First-principles data

crystal	symmetry	case	functional	remark	defect formation energy [eV]
Cd5B3O9Cl	Cm	neutral B vacancy (site 1 of 2), 36-atom cell, from the pure elements	rev-vdW-DF2	doubtful: it includes the strain energy of another functional's geometry	9.58